Calculated properties

* Zr₅TaZn₄ (P4/mmm, #123), (110) surface, 7.1 Å film: r2SCAN work function Φ 4.11 eV
* Co₂PdNi₂, thin (101̄1)-oriented layer, about 9 Å thick (on the ordered crystal's own axes), with Ru for the outermost Pd: AM05 magnetic moment per atom 1.06 μB/atom
* La₄SbSe₂S (Imma, #74): WC density of electronic states g(E) within roughly 0.4 eV on either side of the Fermi level 0.541 states/eV per atom
* Zr₂C (P3̄m1, #164), neutral C monovacancy (V_C), 27-atom cell: HISS density of electronic states g(E) within roughly 0.4 eV on either side of the Fermi level 0.562 states/eV per atom